Simulation summary

Crystal, System, Method, Cell volume normalized per cation site [Å³], Ratio of lattice constants c/a, Average internal parameter u
"Zn and Hf co-doped wurtzite Al₀.₆₇Sc₀.₃₃N (2.08% and 2.08% of cation sites, respectively)", "stress-free, one quasi-random Al30Sc16HfZnN48 cell", r2SCAN+rVV10, 23.23, 1.525, 0.3965